First-principles data

Compound & System & Functional & Remark & Result \\
\hline
Cl/Si(001)-(2×1) with rebonded SB-type steps & reaction GeH2(g) + Cl* → GeH2Cl* (insertion in a surface bond) at a surface Si atom that is rebonded to a step, A = 4.73 nm² per surface cell & transition-state theory on r2SCAN+rVV10 & not checked against measurements & log10 of the reaction rate per free site in s⁻¹ from the gas at 1 Torr and 400 °C 1.9; log10 of the reaction rate per free site in s⁻¹ from the gas at 1 Torr and 600 °C 2.0; log10 of the reaction rate per free site in s⁻¹ from the gas at 1 Torr and 800 °C 2.1; log10 of the reaction rate per free site in s⁻¹ from the gas at 1 Torr and 1000 °C 2.2; log10 k (s⁻¹) for barrier crossing from the adsorbed state, 400 °C 4.4; log10 k (s⁻¹) for barrier crossing from the adsorbed state, 600 °C 6.4 \\
Ge(110) with a monolayer of H (one on each outermost Ge atom) & etch step (*Ge)(*GeH)2GeF + HF(g) → (*Ge)(*GeH)GeF2 + *GeH2 (HF breaking the Ge-Ge chain bond), simulation cell of 1.36 nm² & transition-state theory on HSE06-D3(BJ)//r2SCAN+rVV10 & r2SCAN+rVV10 missed its lab check on barriers & log10 of the reaction rate per free site in s⁻¹ from the gas phase at 1 Torr and 25 °C -26.1; log10 of the reaction rate per free site in s⁻¹ from the gas phase at 1 Torr and 250 °C -13.5; log10 of the reaction rate per free site in s⁻¹ from the gas phase at 1 Torr and 600 °C -6.8; log₁₀ of the surface reaction rate constant k (s⁻¹) from the adsorbed state at 25 °C -23.1; log₁₀ of the surface reaction rate constant k (s⁻¹) from the adsorbed state at 250 °C -8.0; log₁₀ of the surface reaction rate constant k (s⁻¹) from the adsorbed state at 600 °C 0.1 \\
clean Si(001)-(2×1) with one As atom in the nearest equivalent top-layer site not bonded to the reaction site & reaction SiH2Cl2(g) → SiHCl2* + H* (dissociative adsorption) at the two atoms of one dimer (bare Si and bare Si), A = 2.36 nm² per surface cell & transition-state theory on r2SCAN+rVV10 & this method missed its lab check on barriers & log10 of the reaction rate per free site in s⁻¹ from the gas at 1 Torr and 400 °C 2.3; log10 of the reaction rate per free site in s⁻¹ from the gas at 1 Torr and 600 °C 2.2; log10 of the reaction rate per free site in s⁻¹ from the gas at 1 Torr and 800 °C 2.1; log10 of the reaction rate per free site in s⁻¹ from the gas at 1 Torr and 1000 °C 2.0; log10 k (s⁻¹) for barrier crossing from the adsorbed state, 400 °C 10.8; log10 k (s⁻¹) for barrier crossing from the adsorbed state, 600 °C 11.1 \\
α-cristobalite SiO2(101) with 4.9 F atoms per nm² & ligand transfer F* + SOCl2 → Cl* + SOFCl, which hands Cl to a top Si atom (originally bonded to 3 O and 1 F), surface area of 1.63 nm² per cell & transition-state theory on rev-vdW-DF2//r2SCAN+rVV10 & r2SCAN+rVV10 missed its lab check on barriers & log10 of the reaction rate per free site (s⁻¹) from the gas at 1 Torr and 150 °C -23.1; log10 of the reaction rate per free site (s⁻¹) from the gas at 1 Torr and 250 °C -18.5; log10 of the reaction rate per free site (s⁻¹) from the gas at 1 Torr and 350 °C -15.3; log10 k (k in s⁻¹) at 150 °C, starting from the adsorbed state -14.6; log10 k (k in s⁻¹) at 250 °C, starting from the adsorbed state -9.5; log10 k (k in s⁻¹) at 350 °C, starting from the adsorbed state -6.1 \\
hydroxylated β-Ga2O3(010), with 5.8 terminal OH and 5.8 bridging OH per nm² & reaction O-H* + InCp → O-In* + CpH (first ligand exchange), 1.37 nm² cell & transition-state theory on HSE06-D3(BJ)//r2SCAN+rVV10 & r2SCAN+rVV10 missed its lab check on barriers & log10 of the reaction rate per free site in s⁻¹ from the gas at 1 Torr and 100 °C 3.4; log10 of the reaction rate per free site in s⁻¹ from the gas at 1 Torr and 200 °C 3.0; log10 of the reaction rate per free site in s⁻¹ from the gas at 1 Torr and 300 °C 2.8; log10 of the reaction rate per free site in s⁻¹ from the gas at 1 Torr and 400 °C 2.7; log10 k (s⁻¹) for barrier crossing from the adsorbed state, 100 °C 5.9; log10 k (s⁻¹) for barrier crossing from the adsorbed state, 200 °C 7.4 \\
bare Ru(0001) & etch step CF4(g) → CF3 (on 1 Ru) + F (on 3 Ru) (CF4 breaking its C-F bond), 1.01 nm² cell & transition-state theory on r2SCAN+rVV10 & not checked against measurements & log10 of the reaction rate per free site (s⁻¹) from the gas at 1 Torr and 25 °C -20.7; log10 of the reaction rate per free site (s⁻¹) from the gas at 1 Torr and 250 °C -10.0; log10 of the reaction rate per free site (s⁻¹) from the gas at 1 Torr and 600 °C -4.0; log10 k (k in s⁻¹) at 25 °C, starting from the adsorbed state -14.4; log10 k (k in s⁻¹) at 250 °C, starting from the adsorbed state -2.4; log10 k (k in s⁻¹) at 600 °C, starting from the adsorbed state 4.0 \\
4H-SiC(0001) with a monolayer of H (one on each outermost Si atom) & etch step (*C)3SiH + HCl(g) → (*C)3SiCl + H2(g) (HCl replacing H), simulation cell of 0.98 nm² & transition-state theory on rev-vdW-DF2//r2SCAN+rVV10 & r2SCAN+rVV10 missed its lab check on barriers; on the hexagonally stacked one of this polytype's two terraces & log10 of the reaction rate per free site in s⁻¹ from the gas phase at 1 Torr and 25 °C -22.2; log10 of the reaction rate per free site in s⁻¹ from the gas phase at 1 Torr and 250 °C -11.4; log10 of the reaction rate per free site in s⁻¹ from the gas phase at 1 Torr and 600 °C -5.6; log₁₀ of the surface reaction rate constant k (s⁻¹) from the adsorbed state at 25 °C -15.4 \\
fluorinated alpha-Al2O3(0001), 10.2 F/nm² & ligand transfer F* + SiCl4 → Cl* + SiFCl3, which hands Cl to a top Al atom (originally bonded to 2 O and 2 F), surface area of 1.37 nm² per cell & transition-state theory on RPBE//r2SCAN+rVV10 & r2SCAN+rVV10 missed its lab check on barriers; the starting site has a lower form & log10 of the reaction rate per free site (s⁻¹) from the gas at 1 Torr and 150 °C -13.6; log10 of the reaction rate per free site (s⁻¹) from the gas at 1 Torr and 250 °C -10.8; log10 of the reaction rate per free site (s⁻¹) from the gas at 1 Torr and 350 °C -8.9 \\